{"compound": "Sc2Co2Pd2CdIn", "space_group": "P4mm", "method": "r²SCAN", "volume [Å3/atom]": 16.3}
{"compound": "scandium(III) sulfide", "space_group": "R-3, rhombohedral", "method": "r²SCAN", "volume [Å3/atom]": 21.7}